r²SCAN predicts that the (110) surface of zinc-blende Si$_{0.5}$Ge$_{0.5}$ (5.9 Å film, hydrogen-capped) has a distance between the film's outermost nuclei other than H of 3.867 Å and a shortest distance between two atoms other than H of 2.384 Å.
PBEsol predicts that the (10$\bar{1}$1) surface of Si-XII (10.4 Å film, hydrogen-capped) has a distance between the film's outermost nuclei other than H of 9.374 Å and a shortest distance between two atoms other than H of 2.322 Å.
PBE predicts that the (110) surface of ordered Sn$_{0.5}$Ge$_{0.5}$ [F$\bar{4}$3m, #216] (8.8 Å film, hydrogen-capped) has a distance between the film's outermost nuclei other than H of 6.488 Å and a shortest distance between two atoms other than H of 2.660 Å.
PBE predicts that the (11-20) surface of GeSi5 [P3m1] (3.9 Å film, hydrogen-capped) has a distance between the film's outermost nuclei other than H of 1.952 Å and a shortest distance between two atoms other than H of 2.350 Å.
PBEsol predicts that the (110) surface of beta-SiC (9.2 Å film, hydrogen-capped) has a distance between the film's outermost nuclei other than H of 7.675 Å and a shortest distance between two atoms other than H of 1.867 Å.
PBE predicts that the (11-20) surface of Ge3Si [R3m] (6.0 Å film, hydrogen-capped) has a distance between the film's outermost nuclei other than H of 3.985 Å and a shortest distance between two atoms other than H of 2.408 Å.
PBEsol gives the (11$\bar{2}$0) surface of ordered Si$_{0.5}$Ge$_{0.25}$Sn$_{0.25}$ [P3m1, #156] (4.1 Å film, hydrogen-capped) a distance between the film's outermost nuclei other than H of 2.099 Å and a shortest distance between two atoms other than H of 2.352 Å.
PBE gives the (010) surface of Si3GeSn2 [Cm] (6.2 Å film, hydrogen-capped) a distance between the film's outermost nuclei other than H of 4.347 Å and a shortest distance between two atoms other than H of 2.362 Å.
PBEsol gives the (110) surface of gray tin (Sn) (11.6 Å film, hydrogen-capped) a distance between the film's outermost nuclei other than H of 9.118 Å and a shortest distance between two atoms other than H of 2.800 Å.
PBEsol gives the (11$\bar{2}$0) surface of SnGe$_{2}$ (tin germanide) [P3m1, #156] (4.2 Å film, hydrogen-capped) a distance between the film's outermost nuclei other than H of 2.208 Å and a shortest distance between two atoms other than H of 2.429 Å.
PBE predicts that the (0001) surface of 4H-Ge [P63/mmc] (20.0 Å film, hydrogen-capped) has a distance between the film's outermost nuclei other than H of 17.38 Å and a shortest distance between two atoms other than H of 2.480 Å.
PBEsol gives the (111) surface of diamond (C) (12.3 Å film, hydrogen-capped) a distance between the film's outermost nuclei other than H of 10.74 Å and a shortest distance between two atoms other than H of 1.529 Å.